First-principles data

Q: What does r2SCAN give for Sr4Tc5O15 [R-3m]?
A: The shear modulus G is 93 GPa and the Young's modulus E is 241 GPa.

Q: What does r2SCAN give for TaFeSn4 [P4/nbm]?
A: The shear modulus G is 33 GPa and the Young's modulus E is 87 GPa.

Q: What does r2SCAN give for Sr2Bi2NiMnGe2O12 [Cc]?
A: The shear modulus G is 72 GPa and the Young's modulus E is 183 GPa.

Task: estimate the r2SCAN+rVV10 result for Bi2Ge2Se5 [P-3m1].
Answer: shear modulus G 20 GPa and Young's modulus E 49 GPa